Computed values

PBEsol on HSE06 geometries predicts that the Li_{Al}-Mg_{Al} associate in aluminum nitride (AlN) (charge 0, spin 3/2, about Cs symmetry, nucleus: N with 3 Al at 1.89 to 1.92 Å and 1 Li at 2.12 Å, 3.46 Å from the atom with the most spin, mean of 2 alike) has an a_iso(¹⁴N) of 4.05 MHz, an axial part b of the ¹⁴N hyperfine interaction (A∥ = a_iso + 2b) of 8.44 MHz, an e²Qq/h (¹⁴N) of 3.90 MHz and a Voronoi spin population of the atom of 0.561 electrons.